Q: What does AM05 give for SrTaN2 [R-3m] (lattice parameters set to CaTaN2 values)?
A: The mean density of states in a window of roughly ±0.2 eV centred on EF is 0.322 states/eV per atom and the mean Fermi velocity ⟨vF⟩ is 6.047 10⁵ m/s.

Task: estimate the DFT (PBEsol) result for BaSrSi [F-43m].
Answer: ΔHf -0.3 eV/atom

Task: estimate the SevenNet-l3i5 (machine-learned potential) result for Rb2PbF2Cl2 [I4/mmm] (lattice parameters set to Cs2PbF2Cl2 values) (remark: without LO-TO splitting).
Answer: top zone-centre optical mode 184 cm^-1

Q: What does MACE-MPA-0 (machine-learned potential) give for Sc3C2 [P-3m1] (under 10 GPa) (remark: doubtful: it relaxed to a cell whose proportions differ from the given one's by over 8%)?
A: The softest optical mode frequency at q = 0 (negative if unstable) is 156.7 cm^-1.